Simulation summary

When Y3InAs4 (space group Pm-3m) is calculated with r²SCAN, the theoretical density is 5.74 g/cm^3, the signed distance to the hull of all other phases (positive above) is 126 meV atom⁻¹, the cohesive energy is 4.61 eV/atom and the density of states at the Fermi level is 0.20 per eV per atom.

When Zn8SeS7 (space group P3m1) is calculated with r²SCAN+rVV10, the theoretical density is 4.35 g/cm^3 and the cohesive energy is 3.30 eV/atom.

We ran r²SCAN on skutterudite CoAs3 and found that its theoretical density is 6.83 g/cm^3, its signed distance to the hull of all other phases (positive above) is -77 meV atom⁻¹ and its cohesive energy is 3.62 eV/atom. Experiment gives it a density of 6.79 g/cm³ (skutterudite).

We ran r²SCAN on Ca15Ti15Tc2O48 (space group P1) and found that its μ_0M_s is 0.08 T.

When the (001) surface of Ru6PdPt6Au8 (space group C2/m) (slab: large) is calculated with r²SCAN, the hydrogen adsorption energy calculated with the r²SCAN functional is -0.04 eV, the OOH adsorption energy using the regularized-restored SCAN (r²SCAN) functional is 4.38 eV and the difference in adsorption energy (H minus OOH) at the r2SCAN level is -4.42 eV.

When MgSb2O6 (space group P4_2/mnm) is calculated with r²SCAN, the theoretical density is 5.99 g/cm^3, the signed distance to the hull of all other phases (positive above) is -139 meV atom⁻¹ and the cohesive energy is 4.60 eV/atom. When it is measured, the density is 5.7 g/cm³ (bystromite).

When a (20-1)-oriented surface of Ti6BN3 (space group P2_1/m) is calculated with r²SCAN, the γ_surf is 2.00 J/m².

We ran r²SCAN on Zr7Ni8Sb8 (space group F-43m) (elements: metals) (remark: another defect is cheaper) and found that its formation energy of the most stable exchange antisite pair is 1.27 eV.